MgO(100) (clean surface), surface Mg atom (bonded to 5 O, and to O of the adsorbate; 0.1 Å above the adsorbate-free surface's top heavy atom) beside intact adsorbed acetic acid, coverage 0.71 per nm²; r²SCAN ΔSCF on r²SCAN+rVV10 geometries (remark: its calibration, in a metal, may not carry over; at best metastable, as a reacted form is lower); core-level Mg 2p3/2 binding energy (from the vacuum level of the adsorbate-free surface, calibrated to one measured line): 53.71 eV